Calculations on O3-RhNaO2 ((0001)-plane biaxial strain: -4.5%) with PBEsol (remark: doubtful) yield a m_h* (harmonic average over directions) of 2.796 m0.
With r2SCAN, we obtain for W2Mo [P-3m1] (remark: without LO-TO splitting) a maximum zone-center phonon frequency (no LO-TO splitting) of 232 cm-1.